Calculated properties

We ran HSE06 on r²SCAN geometries on an O atom (bonded to 1 Ga and 2 Zn; to 1 Ga and 3 Zn without the defect; 1.88 Å from the defect) at interstitial H (charge -1; as a hydroxyl; nearest metals Ga at 2.4 Å, In at 2.5 Å, Zn at 2.6 Å, In at 2.6 Å and Ga at 3.5 Å) in amorphous InGaZnO4 quenched at 3 K/ps (remark: such values missed their lab check; a learned potential made the glass; metals trap two of the electrons, and in HSE06 such forms are almost never as stable as charge +1; includes a lasting rearrangement of the glass) and found that its oxygen-17 quadrupolar coupling C_Q is -5.08 MHz.
We ran HSE06 on Sc at the Si position in quartz (SiO2) [P3221, trigonal] (charge 0, spin 1/2, about C1 symmetry, nucleus: Si with 4 O at 1.59 to 1.67 Å, 1.67 Å from the atom with the most spin) (remark: HSE06, which gave the structure, may spread the hole too far) and found that its local spin population from Voronoi analysis is -0.010 electrons, its s-projected spin magnetization within the atom's PAW sphere is -0.004 electrons, its atomic p spin population ρp (PAW sphere) is -0.010 electrons and its d-projected spin magnetization within the atom's PAW sphere is -0.001 electrons.